Computed values

aqueous cleavage of the Si-O bond of Si(OH)2-O in the ring Si(OH)2O(SiH2O)4 (a cluster model of SiO2) by HF, 3 further explicit waters, etchant at 1 mol/L, associative path
functional: ωB97M-V/SMD//B3LYP-D4
remark: this method missed its lab check
electronic complexation energy (reactant complex minus separated reactants): -38.4 kJ/mol
E_elec rel. to isolated reactants (TS1, Si-F formation/H transfer): -17.8 kJ/mol
electronic energy of the intermediate (IM, adduct) relative to the separated-reactant asymptote: -39.7 kJ/mol
electronic energy of the second transition state (Si–O bond breaking with hydrogen transfer) with respect to the isolated reactants: -17.6 kJ/mol
E_el(product complex) − E_el(separated reactants): -54.6 kJ/mol

(0001) face of beta-Si3N4 carrying 6.0 OH and 6.0 NH groups per square nanometer, etch step (*N)2(*NH)Si(OH) + HF(g) → (*N)2SiF(OH)···*NH2 (HF adding across the Si-N back bond (to *NH)), 1.50 nm² cell
functional: r2SCAN+rVV10
remark: the surface is metastable, as it has a lower form
newly formed Si–F bond distance in the product state: 1.74 angstrom
newly formed N–H bond distance in the product state: 1.03 angstrom

the gas-phase dissociation MoCp2(NH2) → MoCp2 + NH2
functional: ωB97M-V//ωB97X-D3(BJ)
remark: not checked against measurements
ΔE_diss(0 K): 2.33 eV

H-passivated Si(100)-2×1 (one H on every dimer atom) after an uptake of 3.4 HCl/nm², recoil ejection of Cl from the surface, kick along the outward normal to the Cl atom, which has 1 Cl-Si bond to the surface and is outermost, 1.18 nm² cell at 0 K, one trajectory after a recoil of 4.685 eV
functional: r2SCAN molecular dynamics
spin moment inside the atomic spheres of the chlorine at 10.31 fs: 0.00 Bohr magnetons
spin moment inside the atomic spheres of the chlorine at 22.53 fs: 0.00 Bohr magnetons
spin moment inside the atomic spheres of the chlorine at 37.93 fs: 0.00 Bohr magnetons
spin moment inside the atomic spheres of the chlorine at 59.93 fs: 0.00 Bohr magnetons
spin moment inside the atomic spheres of the chlorine at 136.93 fs: 0.07 Bohr magnetons

amorphous InGaZnO_x (In/Ga/Zn molar ratio 10/1/1), In atom (bonded to 6 O; to 5 O without the defect; 3.64 Å from the defect) at an O vacancy holding two H (charge 0; as two H on metals; the missing O was bonded to 3 In and 1 Zn; nearest metals In at 2.1 Å, In at 2.2 Å, Zn at 2.3 Å, In at 3.1 Å and In at 3.2 Å)
functional: DFT (r2SCAN)
remark: not checked against measurements; a learned potential made the glass; with the core hole its sign may differ
initial-state In 1s core-level binding energy shift relative to the In average in the defect-free film: 0.14 eV
initial-state In 1s core-level binding energy shift relative to the same atom in the defect-free structure: 0.23 eV

W [Im-3m, #229], He_i at the 71° mixed 1/2⟨111⟩ dislocation, Burgers vector 1/2⟨111⟩, line along ⟨111⟩, glide plane (110), one defect per 8.2 Å of line
functional: DFT (PBEsol)
nearest-neighbor distance of He at the dislocation core: 1.74 angstrom
net charge of He at the dislocation core from Löwdin population analysis: 0.19 e
separation between the most favourable binding site and the centre of the dislocation core: 1.6 angstrom
excess Voronoi volume of its most stable site in the clean dislocation core: 7.0 %

dissociation step *SiCl3CH3 → *CH3 + *SiCl3 on the (110) facet of Mo
functional: rev-vdW-DF2
remark: not checked against measurements
reaction energy with each species adsorbed separately: -1.62 eV

Mg-Hf co-doped h-BN-like AlN (4.17% Mg, 4.17% Hf of cation sites), constrained to be planar, stress-free, one quasi-random Al44Mg2Hf2N48 cell
functional: DFT (LDA)
remark: the same calculation in HSE06 missed its lab check
theoretical E_g (counting any defect levels): 3.0 eV

amorphous InGaZnO_x (In/Ga/Zn molar ratio 3/1/2), O atom (bonded to 2 In and 1 Zn; 3.13 Å from the defect) at an O vacancy (charge 0; the missing O was bonded to 2 In, 1 Ga and 1 Zn; nearest metals Ga at 1.5 Å, In at 1.9 Å, Zn at 2.0 Å, In at 2.6 Å and Ga at 3.0 Å)
functional: HSE06 on r2SCAN geometries
remark: such values missed their lab check; a learned potential made the glass
¹⁷O quadrupolar coupling constant C_Q: 4.28 MHz

Si2N2O [Cmc2_1, #36], nearest-neighbor H_i–O_N pair, charge +1, spin 1/2, about C1 symmetry
functional: PBEsol on HSE06 geometries
remark: this charge is never the stable one
integrated spin density summed over all H sites: 0.82 electrons
integrated spin density summed over all N sites: 0.10 electrons
integrated spin density summed over all O sites: 0.07 electrons
integrated spin density summed over all Si sites: 0.01 electrons

zinc-blende GaAs [F-43m, #216], Ga_As defect, charge -1, spin 1/2, about C3v symmetry, nucleus: As with 4 Ga at 2.45 Å, 7.96 Å from the atom with the most spin, mean of 3 alike
functional: hybrid DFT (HSE06)
remark: the isotropic part lacks core polarization; in a test radical the isotropic part was over 25% off the all-electron value
principal HFCC A(⁷⁵As), smallest in magnitude: 1.95 MHz
intermediate-magnitude principal value of the ⁷⁵As hyperfine tensor: 1.98 MHz
⁷⁵As A-tensor principal value A_3 (ordered by increasing magnitude): 11.0 MHz

dissociation of adsorbed SiClOH into adsorbed SiOH and adsorbed Cl on the Ru/Si-terminated (110) surface of CsCl-type RuSi
functional: optB88-vdW//rev-vdW-DF2
remark: the same calculation in rev-vdW-DF2 missed its lab check
intrinsic activation energy of the surface step, from the adsorbed reactant: 0.60 eV

t-HfO2 (100) slab in vacuum (P42/nmc, 8 cation layers), indexed on a 3.6 × 3.6 × 5.2 Å cell, with 3 × (O added as a peroxide) on each face per 37 Å² cell
functional: r2SCAN+rVV10
remark: not checked against measurements; it may have no barrier to the lower form; only metastable
interlayer spacing between cation layers 1 and 2 (numbered from the surface with the higher vacuum level): 1.646 angstrom
interlayer spacing between cation layers 2 and 3 (numbered from the surface with the higher vacuum level): 1.871 angstrom
interlayer spacing between cation layers 3 and 4 (numbered from the surface with the higher vacuum level): 1.804 angstrom
interlayer spacing between cation layers 4 and 5 (numbered from the surface with the higher vacuum level): 1.751 angstrom
interlayer spacing between cation layers 5 and 6 (numbered from the surface with the higher vacuum level): 1.817 angstrom
interlayer spacing between cation layers 6 and 7 (numbered from the surface with the higher vacuum level): 1.822 angstrom

low quartz (SiO2), Si_i defect, charge +2, C1 symmetry, atom: the defect's Si, with 2 O as neighbours
functional: DFT (r2SCAN)
remark: further local modes may be missing
highest single-atom vibrational wavenumber with all other atoms frozen: 572 cm^-1
Einstein-oscillator wavenumber ν̃_E for one atom vibrating along its second-stiffest axis in an otherwise rigid lattice: 328 cm^-1
lowest vibrational wavenumber from the single-atom partial Hessian (all other atoms frozen): 166 cm^-1

amorphous InGaZnO_x (In/Ga/Zn molar ratio 5/1/6), O atom (bonded to 2 In and 1 Zn; 3.11 Å from the defect) at an O vacancy holding one H (charge -1; as H on metal; the missing O was bonded to 1 In, 1 Ga and 2 Zn; nearest metals Zn at 2.0 Å, In at 2.1 Å, Zn at 2.3 Å, Ga at 2.4 Å and Zn at 2.9 Å)
functional: DFT (r2SCAN)
remark: not checked against measurements; a learned potential made the glass; it may ionize in a larger cell; metals trap two of the electrons, and in HSE06 such forms are almost never as stable as charge +1; without the cell's charged background, about 0.2 eV higher per unit of positive charge; with the core hole its sign may differ
initial-state O 1s core-level binding energy shift relative to the O average in the defect-free film: -0.49 eV
initial-state O 1s core-level binding energy shift relative to the same atom in the defect-free structure: 0.19 eV

amorphous In-Ga oxide (In:Ga = 1:2), Ga atom (bonded to 5 O; 3.97 Å from the defect) at an O vacancy holding one H (charge -1; as H on metal; the missing O was bonded to 4 Ga; nearest metals Ga at 1.7 Å, Ga at 2.0 Å, Ga at 2.2 Å, Ga at 2.2 Å and Ga at 3.3 Å)
functional: DFT (r2SCAN)
remark: such values missed their lab check; a learned potential made the glass; it may ionize in a larger cell; metals trap two of the electrons, and in HSE06 such forms are almost never as stable as charge +1
C_Q (e²qQ/h) of ⁷¹Ga: -26.9 MHz
EFG asymmetry parameter η: 0.71

gaseous CoCl2Br, name: bromodichlorocobalt
functional: ωB97M-V//ωB97X-D3(BJ)
remark: not checked against measurements; not a one-electron transition, so may not be a spectrum's first strong band
VEA: 4.26 eV
anion vertical electron detachment energy (VEDE): 5.03 eV

Si36N22C28H54 model of a-SiCN:H at 39 at% H, reaction Si-N + HBr → Si-Br + H-N of one molecule with one Si-N bond, at one 1.77 Å bond picked as typical, with the attacked Si bonded to 3 N and 1 C, and the leaving N to 3 Si at angles of 118° and 122° to the bond
functional: PBE0-D3(BJ) on r2SCAN+rVV10 geometries
remark: barely checked against measurements; the glass is a bond-switching model; probably about 0.2 eV too low, to judge by coupled cluster on molecules; the highest of 2 saddles; the molecule is no longer intact at the start
E_TS − E(lowest state of the molecule beside the bond): 0.84 eV

the gas-phase reaction LaCl2(OMe) → LaCl2 + OMe
functional: a collision-limit estimate on ωB97M(2)//PBE0-D3(BJ)
remark: not checked against measurements
common logarithm of an upper bound on the high-pressure-limit rate constant in s⁻¹ at 200 °C: -36.3
common logarithm of an upper bound on the high-pressure-limit rate constant in s⁻¹ at 300 °C: -26.8
common logarithm of an upper bound on the high-pressure-limit rate constant in s⁻¹ at 400 °C: -20.2

electron-impact dissociative attachment of HCOOH gas forming HOCH and O⁻, parent molecule: formic acid
functional: B2GP-PLYP-D3(BJ)//ωB97X-D3(BJ)
remark: not checked against measurements
thermochemical threshold E_th(0 K): 6.17 eV

dissociative ionization of gaseous C2H5Br into C2H5 + Br⁺ + 2 e⁻ by electron impact, parent molecule: bromoethane
functional: r2SCAN-D4//ωB97X-D3(BJ)
thermochemical threshold E_th(0 K): 14.63 eV

amorphous In-Ga-Zn oxide (In:Ga:Zn = 1:3:6), Zn atom (bonded to 4 O at 1.96 to 2.03 Å), defect-free, quenched sample 3
functional: HSE06 on r2SCAN geometries
remark: such values missed their lab check; a learned potential made the glass
C_Q(⁶⁷Zn): 19.7 MHz

shorted capacitor of polar (Pca21) Hf0.5Zr0.5O2 (001) on W(110) and under Mo(110), 8 cation planes thick, ordered alloy, bcc W and bcc Mo strained to fit the film, abrupt single-domain model, polarization counted from cubic fluorite, polarized away from the top interface
functional: TASK on r2SCAN+rVV10 geometries
remark: the same calculation in HSE06 missed its lab check; sensitive to the k-mesh
Schottky barrier for electrons Φ_Bn (P away from the contact): 2.00 eV
n-type SBH (polarization into the interface): 2.24 eV
p-type Schottky barrier with polarisation pointing away from the interface: 3.35 eV
depth of the valence-band maximum below the electrode Fermi level (P toward the interface): 3.10 eV

AlP [F-43m, #216], full 60° dislocation, Burgers vector 1/2⟨110⟩, line along ⟨110⟩, glide plane (111), core structure: shuffle set, with a fivefold column, dipole array with cores 18 Å apart
functional: dielectric-dependent r2SCAN hybrid on r2SCAN geometries
remark: the same calculation in HSE06 missed its lab check
highest occupied level relative to the bulk VBM, over both cores (bulk band gap 2.58 eV): 0.90 eV
lowest unoccupied level relative to the bulk VBM (over both cores, bulk band gap 2.58 eV): 1.63 eV